DFT results

r²SCAN+rVV10 run on amorphous HfO2 with 6.7 F atoms/nm², surface Hf atom (bonded to 3 O and 3 F, and to Cl of the adsorbate; 2.7 Å below the adsorbate-free surface's top heavy atom) beside reacted Si2Cl6 (split into Cl5FSi2 (with F from the slab, on Hf) and Cl (on Hf)), θ = 0.84 nm⁻² (remark: one small patch, and a learned potential made the glass; the surface is metastable, as it has a lower form; other products may be lower) finished: d_min(Hf–O) = 1.97 Å, distance from Hf to its farthest bonded O neighbor = 2.01 Å, d_min(Hf–F) = 2.19 Å, distance from Hf to its farthest bonded F neighbor = 2.29 Å, Hf–Cl(ads) bond length = 2.76 Å